First-principles data

compound & symmetry & case & method & result \\
\hline
Sr$_4$CrTiV$_2$O$_{12}$ & #65 & - & r²SCAN+U & FM stabilisation energy against the most favourable competing order -40 meV per magnetic atom \\
BaNi$_2$Ge & #194 & - & r²SCAN & enthalpy of formation -0.37 eV/atom \\
Cs$_5$GeAs$_3$ & #62 & temperature: 300 & Boltzmann equation in PET-MAD, on a structure that the potential relaxed and DFT didn't & ratio of coherences' conductivity κ$_C$ to total lattice thermal conductivity at 300 K (Boltzmann equation, machine-learned force field) 42.46 %; relative contribution of four-phonon processes to the scattering of heat-carrying modes at 300 K, from the Boltzmann transport equation with a machine-learned potential 10.4 %; phonon mean free path at 50% cumulative lattice thermal conductivity at 300 K (BTE, machine-learning potential) 7.5 nm; lattice thermal conductivity along the a axis at 300 K from the Boltzmann transport equation with a machine learning interatomic potential 0.23 W/m-K; bb component of the lattice thermal conductivity tensor at 300 K (BTE with MLIP force constants) 0.35 W/m-K; lattice thermal conductivity κ$_L$ in the c direction at 300 K from the phonon BTE with a machine learning interatomic potential 0.23 W/m-K \\
PtAuInBi & #156 & - & r²SCAN & enthalpy of formation -0.29 eV/atom \\
B$_3$O$_3$N & #155 & - & r²SCAN, quasi-harmonic to first order & r²SCAN orientation-averaged coefficient of linear thermal expansion at 300 K 9.1 ppm/°C; average linear thermal expansion coefficient from 300 to 1000 K calculated with r2SCAN 10.9 ppm/°C; r2SCAN-calculated mean Grüneisen constant at 300 K 0.47; isochoric temperature derivative of pressure at 300 K from r2SCAN 0.95 MPa/K \\
RbTlCdSe$_3$ & #9 & - & r²SCAN+rVV10 & elastic shear modulus 10 GPa; modulus of elasticity 26 GPa \\
K2MgSb & P4/nmm & - & r²SCAN, from the optical spectrum & ω$_p$,intra 1.97 eV \\
Gd$_2$HfO$_5$ & #63 & - & HSE06 & computed direct gap E$_g$^dir 5.59 eV \\